DFT-r2SCAN run on amorphous-phase In2O3, O atom (bonded to 4 In; 3.10 Å from the defect) at an O vacancy (charge 0; the missing O was bonded to 4 In; nearest metals In at 1.6 Å, In at 1.8 Å, In at 2.4 Å, In at 2.5 Å and In at 3.7 Å) (remark: not checked against measurements; a learned potential made the glass; with the core hole its sign may differ) finished: initial-state O 1s core-level shift (CLS) from the mean O binding energy in the defect-free film = 0.30 eV, initial-state O 1s core-level binding energy shift relative to the same atom in the defect-free structure = 0.10 eV
transition-state theory on ωB97M-V//r2SCAN+rVV10 run on beta-Si3N4 (0001) with 6.0 OH and 6.0 NH groups per nm², reaction O-H* + HfCp2Cl2 → O-Hf(C5H5)2Cl* + HCl (HfCp2Cl2 = dichlorobis(cyclopentadienyl)hafnium), 1.50 nm² periodic slab, gas held at 10 Pa (remark: r2SCAN+rVV10 missed its lab check on sticking probabilities; the saddle may be that of another motion; the slab has a lower form) finished: Arrhenius activation energy referenced to the adsorbed state at 250 °C = 0.71 eV, common logarithm of the forward reaction rate coefficient (per second, from the adsorbed state) at 250 °C = 6.1, log10 of the reverse rate constant in s⁻¹ at 250 °C = 10.4, log10 of the reaction probability per impingement at T = 250 °C = -4.1
r2SCAN+rVV10 on rescaled rev-vdW-DF2 geometries run on Mg in place of one Pt atom 1.0 Å below the Si-terminated PtSi(011) surface, axes b < a < c, Mg relaxes off the site (remark: the same calculation in rev-vdW-DF2 missed its lab check on pure metals) finished: substitutional formation energy E_form (Mg supplied by solid magnesium, Pt removed to solid platinum) = 0.74 eV, E_seg (vs. equivalent site 4.0 Å deep, negative when this site is preferred) = -1.02 eV
PBE0-D3(BJ)/SMD//B3LYP-D4 run on Si–N bond cleavage in the silicon nitride cluster model SiF3-NHSiH3 by HF with acetic acid in aqueous solution, extra explicit H2O: 3, etchant: 1 mol/L, preassociated, mechanism: associative (remark: this method missed its lab check; the change with temperature is unreliable; ωB97M-V's Si-N barriers are far below those from measured etch rates) finished: log10 of the reaction rate per bond in 1/s from the Eyring equation at 80 °C with the preassociated etchant complex at 1 M = 6.2